Calculated properties

Task: estimate the r²SCAN result for InNiMg3 in Pmma.
Answer: intraband plasma frequency 5.11 eV, rms band velocity at the Fermi level 7.59 ×10⁵ m/s, λ × ρ0 15.5 ×10⁻¹⁶ Ω m², ωp,min 4.32 eV, ωp,max 5.51 eV and electrical resistivity times electron mean free path (ρ·λ) for transport along the best axis 13.7 ×10⁻¹⁶ Ω m²

Task: estimate the r²SCAN result for ZrScMgS4 in Imma.
Answer: intraband plasma frequency 2.76 eV, rms band velocity at the Fermi level 4.17 ×10⁵ m/s, λ × ρ0 27.8 ×10⁻¹⁶ Ω m², ωp,min 2.18 eV, ωp,max 3.45 eV and electrical resistivity times electron mean free path (ρ·λ) for transport along the best axis 18.9 ×10⁻¹⁶ Ω m²

Q: What does r²SCAN give for Ho3WB7 in Cmcm?
A: The intraband plasma frequency is 1.55 eV, the rms band velocity at the Fermi level is 3.15 ×10⁵ m/s, the λ × ρ0 is 71.1 ×10⁻¹⁶ Ω m², the ωp,min is 1.39 eV, the ωp,max is 1.79 eV and the electrical resistivity times electron mean free path (ρ·λ) for transport along the best axis is 55.2 ×10⁻¹⁶ Ω m².

Task: estimate the r²SCAN result for Zn2AuMn in I4/mmm.
Answer: intraband plasma frequency 7.17 eV, rms band velocity at the Fermi level 10.3 ×10⁵ m/s, λ × ρ0 10.9 ×10⁻¹⁶ Ω m², ωp,min 6.99 eV, ωp,max 7.51 eV and electrical resistivity times electron mean free path (ρ·λ) for transport along the best axis 9.91 ×10⁻¹⁶ Ω m²

Q: What does r²SCAN give for Al2Ta3N in P4_132?
A: The intraband plasma frequency is 1.98 eV, the rms band velocity at the Fermi level is 2.84 ×10⁵ m/s and the λ × ρ0 is 39.2 ×10⁻¹⁶ Ω m².

Task: estimate the r²SCAN result for Al2Pd5Yb in I4/mmm.
Answer: intraband plasma frequency 3.75 eV, rms band velocity at the Fermi level 2.67 ×10⁵ m/s, λ × ρ0 15.3 ×10⁻¹⁶ Ω m², ωp,min 3.37 eV, ωp,max 3.93 eV and electrical resistivity times electron mean free path (ρ·λ) for transport along the best axis 14.8 ×10⁻¹⁶ Ω m²

Task: estimate the r²SCAN result for GaZn3Ba3 in C2/m.
Answer: intraband plasma frequency 2.29 eV, rms band velocity at the Fermi level 3.20 ×10⁵ m/s, λ × ρ0 32.4 ×10⁻¹⁶ Ω m², ωp,min 1.53 eV, ωp,max 2.92 eV and electrical resistivity times electron mean free path (ρ·λ) for transport along the best axis 19.4 ×10⁻¹⁶ Ω m²

Task: estimate the r2SCAN+rVV10 result for Y3LaSb4 in Cmmm.
Answer: intraband plasma frequency 1.76 eV, rms band velocity at the Fermi level 5.85 ×10⁵ m/s, λ × ρ0 96.5 ×10⁻¹⁶ Ω m², ωp,min 1.69 eV, ωp,max 1.88 eV and electrical resistivity times electron mean free path (ρ·λ) for transport along the best axis 86.5 ×10⁻¹⁶ Ω m²

Q: What does r2SCAN+rVV10 give for InSn2GeTe4 in P2/m?
A: The intraband plasma frequency is 3.42 eV, the rms band velocity at the Fermi level is 5.97 ×10⁵ m/s, the λ × ρ0 is 27.0 ×10⁻¹⁶ Ω m², the ωp,min is 3.32 eV, the ωp,max is 3.52 eV and the electrical resistivity times electron mean free path (ρ·λ) for transport along the best axis is 26.0 ×10⁻¹⁶ Ω m².

Task: estimate the r²SCAN result for SnGa2Pd in P2_1/m.
Answer: intraband plasma frequency 6.59 eV, rms band velocity at the Fermi level 9.44 ×10⁵ m/s, λ × ρ0 11.2 ×10⁻¹⁶ Ω m², ωp,min 5.89 eV, ωp,max 7.62 eV and electrical resistivity times electron mean free path (ρ·λ) for transport along the best axis 8.82 ×10⁻¹⁶ Ω m²

Task: estimate the r²SCAN result for In3Mg2La2 in Cmcm.
Answer: intraband plasma frequency 2.30 eV, rms band velocity at the Fermi level 4.17 ×10⁵ m/s, λ × ρ0 40.9 ×10⁻¹⁶ Ω m², ωp,min 1.63 eV, ωp,max 3.15 eV and electrical resistivity times electron mean free path (ρ·λ) for transport along the best axis 21.9 ×10⁻¹⁶ Ω m²

Q: What does r²SCAN give for Co5HfP2 in Immm?
A: The intraband plasma frequency is 2.35 eV, the rms band velocity at the Fermi level is 2.24 ×10⁵ m/s, the λ × ρ0 is 21.3 ×10⁻¹⁶ Ω m², the ωp,min is 1.50 eV, the ωp,max is 2.98 eV and the electrical resistivity times electron mean free path (ρ·λ) for transport along the best axis is 13.0 ×10⁻¹⁶ Ω m².

Q: What does r2SCAN+U give for MoO2 in Pnma?
A: The intraband plasma frequency is 0.53 eV, the rms band velocity at the Fermi level is 1.62 ×10⁵ m/s, the λ × ρ0 is 325 ×10⁻¹⁶ Ω m², the ωp,min is 0.42 eV, the ωp,max is 0.70 eV and the electrical resistivity times electron mean free path (ρ·λ) for transport along the best axis is 222 ×10⁻¹⁶ Ω m².

Task: estimate the r²SCAN result for VHfBa2S6 in Fm-3m.
Answer: intraband plasma frequency 1.93 eV, rms band velocity at the Fermi level 2.28 ×10⁵ m/s, λ × ρ0 32.7 ×10⁻¹⁶ Ω m² and charge-current spin polarization Pj 97 %

Task: estimate the r²SCAN result for YMn2Se4 in Cmcm.
Answer: intraband plasma frequency 1.98 eV, rms band velocity at the Fermi level 3.39 ×10⁵ m/s, λ × ρ0 45.9 ×10⁻¹⁶ Ω m², ωp,min 1.63 eV, ωp,max 2.23 eV and electrical resistivity times electron mean free path (ρ·λ) for transport along the best axis 38.3 ×10⁻¹⁶ Ω m²

Q: What does r2SCAN+rVV10 give for ZrHoSb in I4/mmm?
A: The intraband plasma frequency is 3.33 eV, the rms band velocity at the Fermi level is 3.33 ×10⁵ m/s, the λ × ρ0 is 16.6 ×10⁻¹⁶ Ω m², the ωp,min is 2.68 eV, the ωp,max is 3.61 eV and the electrical resistivity times electron mean free path (ρ·λ) for transport along the best axis is 14.3 ×10⁻¹⁶ Ω m².